restructured clean β-Si₃N₄(0001) after N-to-Br exchange of 2.7 N nm⁻² at 3 Br per N removed, 1.50 nm² cell by r2SCAN+rVV10 (remark: a rebuilt layer, which a real surface needn't reach; from a provisional projection) -> average ICOHP of the Br-Si bonds for added Br coordinated to 1 Si -6.96 eV, mean Br-Si bond order (ICOBI) for added Br bonded to 1 Si 0.92